amorphous In-Ga-Zn oxide (In:Ga:Zn = 4:1:1), Ga atom (bonded to 4 O; 3.79 Å from the defect) at an O vacancy with one H 4.0 Å away (charge -1; as H on metal; the missing O was bonded to 4 In; the metals nearest to the vacant site are In at 1.7 Å, In at 1.9 Å, In at 2.0 Å, Zn at 3.7 Å and Ga at 3.8 Å) / DFT-r2SCAN (remark: such values missed their lab check; a learned potential made the glass; metals trap two of the electrons, and in HSE06 such forms are almost never as stable as charge +1) / ⁷¹Ga NMR quadrupolar coupling parameter C_Q 11.2 MHz / quadrupolar asymmetry parameter η$_{Q}$ 0.40
W-doped InGaZnO$_{4}$ (R3m, 4% of Zn sites, 4.9×10²⁰ cm⁻³), Ga and Zn on distinct layers, neutral supercell dopants, host r2SCAN lattice constants, 3m site symmetry, SOC neglected / LAK on r2SCAN geometries (remark: not checked against measurements) / E$_{F}$ relative to the CB edge (undoped host, rigid bands, equal number of added electrons) 1.107 eV / rigid-band density of states at the Fermi level of the undoped host at the same electron concentration 1.7e+21 per eV per cm³
VSi$_{2}$ in No. 180, O$_{i}$ migration, at the energy maximum along the (001) in-plane migration path, 1 Si and 2 V around O / DFT-r2SCAN / shortest O-Si interatomic distance 1.65 angstrom / shortest O-V interatomic distance 1.91 angstrom / separation of the oxygen atom from the closest ideal O-neighboring silicon lattice site 1.25 angstrom / O hop length 1.14 angstrom
clean rutile SnO$_{2}$(110) surface with 4.7 H nm⁻² adsorbed, reaction 1/2 H2(g) → H(surface), in-plane supercell area: 1.29 nm2 / RPBE//r2SCAN+rVV10 (remark: not checked against measurements; a rebuilt layer, which a real surface needn't reach; electrons probably enter the slab's conduction band, so it's sensitive to the cell and method; sensitive to the slab's thickness) / mean reaction energy between zero coverage and this coverage -0.76 eV / average ΔE of reaction over the coverage range from 3.1 per nm² to the present coverage -0.31 eV
noncentrosymmetric orthorhombic Pca2₁ polymorph of Hf$_{0.5}$Zr$_{0.5}$O$_{2}$, (011) film, +3% biaxial strain, one Hf$_{16}$Zr$_{16}$O$_{64}$ SQS, lowest-barrier unconstrained switching path found, 32 f.u. / HSE06 on r2SCAN+rVV10 geometries / theoretical E$_{gap}$ (at the transition state) 5.6 eV
SiMe4 adsorbed on Si(100)-(2×1), with one NH2 and one H on each dimer, and every NH2 on the same side of the row, coverage 0.85 per nm², intact / rev-vdW-DF2//r2SCAN+rVV10 (remark: not checked against measurements) / adsorption energy, defined as E(adsorbate/surface) − E(surface) − E(free adsorbate) -0.35 eV
•N≡Si2Ga dangling bond with an added H, near the interface of Si$_{3}$N$_{4}$ on polar-face Al$_{0.25}$Ga$_{0.75}$N, 1.3 Å into amorphous Si$_{3}$N$_{4}$ from interface 1 (metal-polar Al$_{0.25}$Ga$_{0.75}$N(0001)/Si$_{3}$N$_{4}$) / DFT-r2SCAN (remark: one site in one model; shallow levels aren't counted; a lower structure may be missing; a form with H as a separate proton is probably lower) / charge state stable throughout the band gap of Al$_{0.25}$Ga$_{0.75}$N 0.00 e
wurtzite AlN in P63mc, Hf on Al's site next to S on N's site, charge 0, spin 1, about C3v symmetry, nucleus: Hf with 4 N at 2.10 to 2.45 Å and 1 S at 2.40 Å, part of the defect and with the most spin / DD-PBE0 on HSE06 geometries / spin-up minus spin-down electron count in the atom's Voronoi cell 0.901 electrons
the gas-phase ligand exchange ZrHCl3 + SiH4 → ZrH2Cl2 + SiH3Cl / PW6B95-D3(BJ)//ωB97X-D3(BJ) (remark: not checked against measurements) / ΔH of reaction at 298 K 127.3 kJ/mol
V_O–2F complex near the Al$_{2}$O$_{3}$/In$_{0.5}$Ga$_{0.5}$As(110) interface, in a-Al$_{2}$O$_{3}$, 0.3 Å from In$_{0.5}$Ga$_{0.5}$As/Al$_{2}$O$_{3}$ interface 1 at the top In$_{0.5}$Ga$_{0.5}$As(110) surface / DFT-r2SCAN (remark: one site in one model; shallow levels aren't counted) / charge state stable throughout the band gap of In$_{0.5}$Ga$_{0.5}$As 0.00 e
H-passivated Ge(111) surface with one H per top-layer Ge, ordered monolayer of the alkene C8H8 (Ge-H* + R-CH=CH2 → Ge-CH2CH2R*, R = phenyl), Γ = 4.81 molecules nm⁻², 2/cell / r2SCAN+rVV10 on rev-vdW-DF2 geometries (remark: this kind of calculation missed its lab check; such changes were mostly too negative) / change in work function after coating, taken as the vacuum-level step with band bending neglected -0.64 eV
Ni-doped Σ3 (112)[1$\bar{1}$0] symmetric tilt grain boundary of fcc Al, 1 solute atom per 0.78 nm² / DFT-PBEsol (remark: the same calculation in r2SCAN missed its lab check; may depend on the cell's size) / E$_{seg}$,min (from a bulk Al substitutional site, negative if bound) -0.67 eV
Cl$_{2}$ on the bare (111) surface of bixbyite Y$_{2}$O$_{3}$, coverage 0.52 per nm², reacted: split into Cl (on O) and Cl (on Y), 1 Cl-Cl bond opened / r2SCAN+rVV10 (remark: not checked against measurements; other products may be lower) / reactive adsorption energy relative to the gas-phase molecule (negative = exothermic) -2.86 eV
amorphous In-Ga oxide (In:Ga = 1:1), In atom (bonded to 5 O; 2.95 Å from the defect) at interstitial H (charge +1; as a hydroxyl; nearest metals Ga at 2.4 Å, In at 2.6 Å, In at 2.6 Å, In at 2.7 Å and In at 2.9 Å) / LAK on r2SCAN geometries (remark: such values missed their lab check, which had only other elements; a learned potential made the glass) / nuclear quadrupole interaction constant C_Q(¹¹⁵In) 283 MHz
C$_{2}$H$_{6}$ adsorbate on the clean (110) surface of tantalum, molecularly adsorbed at 0.81 per nm² / vdW-DF2 (remark: the same calculation in r2SCAN+rVV10 missed its lab check) / adsorption energy, defined as E(adsorbate/surface) − E(surface) − E(free adsorbate) -0.18 eV
gaseous SnCl4(NCMe), name: (acetonitrile)tetrachlorotin / binary-encounter-Bethe (BEB) theory on G0W0 levels//ωB97X-D3(BJ) (remark: not checked against measurements) / k$_{iz}$ (Maxwellian, T$_{e}$ = 2 eV) 4.3e-16 m³/s / k$_{iz}$ (Maxwellian, T$_{e}$ = 3 eV) 4.2e-15 m³/s / k$_{iz}$ (Maxwellian, T$_{e}$ = 5 eV) 3.1e-14 m³/s / k$_{iz}$ (Maxwellian, T$_{e}$ = 10 eV) 1.7e-13 m³/s
MoP in No. 187, dissolved Fe, element-rich limits at μ$_{i}$ = μ$_{i}$(pure element) or where a vacancy formation energy reaches zero, other compounds neglected / RPBE on r2SCAN geometries (remark: the same calculation in r2SCAN missed its lab check) / equilibrium activation energy Q for diffusion via Mo vacancies in the Mo-rich limit, measured from its lowest-energy site 5.66 eV / activation energy for Mo-vacancy-mediated diffusion at equilibrium under P-rich conditions, referenced to the most stable site 4.41 eV
bare Ni(111), reaction AlMe3 → AlMe2* + Me* (dissociative adsorption), 0.83 nm² cell / r2SCAN+rVV10 / R(Al-C) in the transition-state geometry, bond broken 2.26 angstrom / lower bound on the magnitude of the imaginary frequency at the transition state 56 1/cm
α-cristobalite SiO$_{2}$(101) with 4.9 single Si-OH groups per nm², reaction O-Mn(iPr-amd)* + H2S → O-Mn(SH)* + HiPr-amd (co-reactant's ligand exchange; following O-H* + Mn(iPr-amd)2 → O-Mn(iPr-amd)* + HiPr-amd; the grafted Mn is bonded to one O and one OH of the surface; iPr-amd = N,N'-diisopropylacetamidinato), 1.63 nm² simulation cell / r2SCAN+rVV10 (remark: this method missed its lab check on barriers; a barrierless path may exist; a lower path may exist) / activation energy with respect to the adsorbed reactant 0.18 eV / transition-state energy relative to the separated reactants -0.28 eV / reverse activation barrier measured from the adsorbed final state 1.22 eV / overall reaction barrier, maximum energy rise from any state to a subsequent state, including product desorption 1.89 eV
gas-phase ion-pair formation e⁻ + CoCp(NCMe) → Co(NCMe)⁺ + Cp⁻ + e⁻, NCMe: acetonitrile / r2SCAN-D4//ωB97X-D3(BJ) (remark: not checked against measurements; a ground state's spin is unsure) / reaction threshold energy from thermochemistry at 0 K 8.18 eV
Bi adatom on Au(111) / transition-state theory on RPBE with r2SCAN+rVV10's prefactor (remark: the same calculation in r2SCAN+rVV10 missed its lab check on barriers) / Γ$_{hop}$ per path in the easiest direction at 25 °C 4.9e+09 s⁻¹ / Γ$_{hop}$ per path in the easiest direction at 100 °C 1.6e+10 s⁻¹ / Γ$_{hop}$ per path in the easiest direction at 250 °C 6.1e+10 s⁻¹
amorphous multicomponent oxide with In, Ga and Zn cations in a mole ratio of 1:3:6, O atom (bonded to 1 In, 1 Ga and 2 Zn; 3.23 Å from the defect) at interstitial H (charge -1; as H on metal; nearest metals Zn at 1.6 Å, In at 2.2 Å, Zn at 2.6 Å, Ga at 2.7 Å and Ga at 3.1 Å) / LAK on r2SCAN geometries (remark: such values missed their lab check; a learned potential made the glass; usually not the lowest form at this charge; includes a lasting rearrangement of the glass; the sign means little, as η is near 1) / nuclear quadrupole coupling constant C_Q of ¹⁷O 2.08 MHz
amorphous multicomponent oxide with In, Ga and Zn cations in a mole ratio of 1:4:1, nearest metal to an H on metal at an O vacancy holding two H (charge +2) / HSE06 ΔSCF on r2SCAN geometries (remark: not checked against measurements; a learned potential made the glass; without the cell's charged background, about 0.2 eV higher per unit of positive charge; some sites include a lasting rearrangement of the glass) / avg. ΔBE(Ga 2p) (7 Ga sites, vs. mean Ga BE of the defect-free film) 0.10 eV / minimum Ga 2p core-level binding-energy shift over 7 Ga sites (relative to the Ga mean in the defect-free film) -0.34 eV / highest Ga 2p core-level shift among 7 Ga sites, relative to the mean Ga 2p binding energy of the defect-free film 0.49 eV
the gas-phase dissociative electron attachment e⁻ + LaEt3 → LaEt2 + C2H5⁻ / PBE0-D3(BJ)//ωB97X-D3(BJ) (remark: not checked against measurements) / reaction threshold energy from thermochemistry at 0 K 2.99 eV